Computed values

| compound | space group | case | functional | remark | incompressibility [GPa] | expt. |
|---|---|---|---|---|---|---|
| MgS3Si | R-3 | - | DFT-PBEsol | - | 85 | - |
| L12 LaPd3 | - | - | PET-OMAD-S (machine-learned potential) | - | 235 | - |
| Cu2Se2Sr | I4/mmm | - | DFT (LDA) | - | 76 | - |
| rock salt CTa | - | - | DFT-PBEsol | - | 346 | bulk modulus = 330 GPa (298 K, isothermal) |
| CHfW | P3m1 | - | SevenNet-0 (machine-learned potential) | - | 249 | - |
| Ti4Mo2CN | P-3m1 | - | SevenNet-0 (machine-learned potential) | doubtful: it relaxed to a cell whose proportions differ from the given one's by over 8% | 207 | - |
| F6K2Ni | Fm-3m | - | DFT-PBEsol | - | 24 | - |
| CsCl-type OsTi | - | - | PET-OMAD-S (machine-learned potential) | - | 234 | - |
| hexagonal close-packed Re | - | at p = 2 GPa | DFT-PBEsol | - | 410 | Re (P63/mmc) at ambient pressure: bulk modulus = 370 GPa |
| Cu | Fm-3m | at 1.5 GPa | PET-OMAD-S (machine-learned potential) | - | 159 | Cu (Fm-3m) at ambient pressure: bulk modulus = 140 GPa (293 K, soft) |
| CSi | P3m1 | - | PET-OMAD-S (machine-learned potential) | - | 200 | CSi (β (3C), F-43m): bulk modulus = 225 GPa (298 K, from elastic constants) |
| B2 RhAl | Pm-3m | - | DFT (LDA) | - | 226 | - |
| WMo2 | I4/mmm | - | DFT-PBE | - | 274 | - |
| W | Im-3m | - | DFT-PBE | - | 306 | bulk modulus = 314 GPa (bcc) |
| LiRhIn2 | Fm-3m | - | DFT-PBEsol | - | 105 | - |
| body-centered cubic Rb | - | - | DFT-PBEsol | - | 3 | bulk modulus = 2.5 GPa (bcc) |
| TaNbMo2 | P4/mmm | - | PET-OMAD-S (machine-learned potential) | - | 208 | - |
| In3STe2 | P-3m1 | - | PET-OMAD-S (machine-learned potential) | - | 50 | - |
| Ag4BiMg4Sb3 | P-43m | - | PET-OMAD-S (machine-learned potential) | - | 60 | - |
| chalcopyrite As2GeZn | - | - | PET-OMAD-S (machine-learned potential) | - | 65 | - |
| ordered Mg0.25Zn0.75Se | Cm | - | DFT-PBEsol | - | 60 | - |
| fcc Au | - | at p = 6 GPa | DFT-PBEsol | - | 209 | Au (Fm-3m) at ambient pressure: bulk modulus = 165 GPa (typical value) |
| C3Ta2Zr | I4/mmm | - | PET-OMAD-S (machine-learned potential) | - | 275 | - |
| T2-MgAl2C2 | P-3m1 | -0.8% biaxial strain in the (11-20) plane | DFT-PBEsol | - | 145 | - |
| fluorite-type BaF2 | - | - | DFT-PBEsol | - | 63 | bulk modulus = 57 GPa (cubic, polycrystal, 293 K) |
| rock salt SbSc | - | at p = 1.5 GPa | DFT-PBEsol | - | 78 | SbSc (Fm-3m) at ambient pressure: bulk modulus = 58 GPa |
| ordered In0.5Al0.5Sb | P3m1 | - | PET-OMAD-S (machine-learned potential) | - | 46 | - |
| Pd2AuCuSn | P3m1 | - | PET-MAD-S 1.6 (machine-learned potential) | - | 119 | - |
| Ga2Li | Fm-3m | - | DFT-PBE | - | 35 | - |
| CHf4N2 | I4/mmm | - | PET-MAD-S 1.6 (machine-learned potential) | - | 191 | - |
| CuRu2Ti | P4/mmm | - | PET-OMat-S (machine-learned potential) | - | 205 | - |
| Mo3Ti | P2/m | - | DFT-r2SCAN | - | 227 | - |